DFT results

We ran r²SCAN+rVV10 on the reaction Ru(EtCp)2 → C14H17Ru* + H* (by C-H scission; Ru(EtCp)2 = bis(ethylcyclopentadienyl)ruthenium) at a full inhibitor layer of pyridine (bound by pyridine → C5H4N* + ½ H2; 4.6 per nm²) on clean Mo(110) surface (1.54 nm² of surface per supercell) (remark: not checked against measurements; the inhibitors move aside, over an unknown barrier) and found that its energy of the transition state with respect to the separated reactants is 1.24 eV, its surface reaction barrier starting from the adsorbed state is 2.02 eV, its change in transition-state energy on inhibition, inhibited minus uninhibited, most favourable site on each surface is 4.34 eV and its reaction energy with the products still adsorbed, referenced to the separated reactants is 0.72 eV.